Within r²SCAN, zinc-blende-type GaN alloyed with Ca and Ti at cation fractions of 12.5% and 12.5%, respectively (zero pressure, one Ga<sub>36</sub>Ca<sub>6</sub>Ti<sub>6</sub>N<sub>48</sub> SQS) (remark: the same calculation in HSE06 missed its lab check) is found to have a calculated band gap (counting any defect levels) of 1.89 eV. Within r2SCAN+rVV10, a (001)-oriented ferroelectric KNbO<sub>3</sub> film (P4mm) sandwiched between short-circuited VN(001) electrodes (17 cation planes thick, ending in KO, rock-salt VN strained to fit the film, abrupt single-domain model, polarity named as it started, planes counted from the interface that the polarization points away from) (remark: not checked against measurements; the film lost most of its polarization as it relaxed) is found to have an out-of-plane polar cation-anion offset in cation plane 7 of 0.07 Å, an out-of-plane polar cation-anion offset in cation plane 8 of 0.07 Å, an out-of-plane polar cation-anion offset in cation plane 9 of 0.02 Å, an out-of-plane polar cation-anion offset in cation plane 10 of -0.02 Å, an out-of-plane polar cation-anion offset in cation plane 11 of -0.04 Å and an out-of-plane polar cation-anion offset in cation plane 12 of -0.11 Å. Within LAK on r2SCAN geometries, an O atom (bonded to 1 In, 1 Ga and 1 Zn; to 1 In, 1 Ga and 2 Zn without the defect; 2.91 Å from the defect) at interstitial H (charge -1; as a hydroxyl; nearest metals Zn at 2.3 Å, Zn at 2.5 Å, Zn at 2.6 Å, In at 2.9 Å and Zn at 2.9 Å) in amorphous In-Ga-Zn oxide (In:Ga:Zn = 1:1:2) (remark: such values missed their lab check; a learned potential made the glass; it may ionize in a larger cell; metals trap two of the electrons, and in HSE06 such forms are almost never as stable as charge +1; includes a lasting rearrangement of the glass; the sign means little, as η is near 1) is found to have a quadrupole coupling C_Q of ¹⁷O of 3.61 MHz. Within rev-vdW-DF2//r2SCAN+rVV10, Ge2H6 adsorbed on bare Si0.5Ge0.5(100), with buckled dimers (p(2×2)) (1.22 nm² cell) (remark: not checked against measurements; one random arrangement of the alloy) is found to have a molecular adsorption energy (negative if bound) of -0.59 eV. An In atom (bonded to 5 O; 3.69 Å from the defect) at an O vacancy holding one H (charge +1; as H on metal; the missing O was bonded to 3 In; nearest metals In at 2.3 Å, In at 2.7 Å, In at 2.8 Å, In at 2.8 Å and In at 3.6 Å) in In<sub>2</sub>O<sub>3</sub> with an amorphous structure was studied in HSE06 on r2SCAN geometries (remark: such values missed their lab check, which had only other elements; a learned potential made the glass), where its quadrupole coupling C_Q of ¹¹⁵In equals 223 MHz. An ordered monolayer of the phosphonic acid C2H7O3P (R-PO(OH)2 → RPO3H* + ½ H2, R = ethyl) on clean cobalt (0001) surface was studied in r2SCAN+rVV10 on rev-vdW-DF2 geometries (remark: this kind of calculation missed its lab check), where its packing density with the lowest energy per molecule (out of 3.17, 3.81 and 4.76) equals 4.76 molecules/nm². TS2 of the aqueous Si(OSiH<sub>3</sub>)<sub>2</sub>F-OSiH<sub>3</sub> + H2O reaction assisted by H<sub>2</sub>SO<sub>4</sub> (Si–O cleavage, cluster model of SiO<sub>2</sub>) (3 further explicit waters, etchant at 1 mol/L, its parts already together, associative path; at this point: 2 H transfers) was studied in B3LYP-D4/C-PCM, where its Si-O distance (bond to the leaving group) equals 1.828 Å and its magnitude of the imaginary frequency equals 531 cm-1. Within r2SCAN + T-matrix and Boltzmann transport, an As substitutional on Ga in wurtzite GaN in P6<sub>3</sub>mc, No. 186 (+2 charge state, 1 × 10²⁰ defects per cm³, excluding phonon scattering by free carriers) (remark: this method missed its lab check on dopants that give free carriers; the defect's scattering is probably a little low) is found to have a mean phonon-defect scattering rate from the force-constant change alone (1 THz) of 0.0071 ns⁻¹, a mean phonon-defect scattering rate from the force-constant change alone (1.5 THz) of 0.042 ns⁻¹, a mean phonon-defect scattering rate from the force-constant change alone (2 THz) of 0.15 ns⁻¹, a mean phonon-defect scattering rate from the force-constant change alone (3 THz) of 1.2 ns⁻¹, a mean phonon-defect scattering rate from the force-constant change alone (4 THz) of 7.3 ns⁻¹ and a mean phonon-defect scattering rate from the force-constant change alone (6 THz) of 36 ns⁻¹.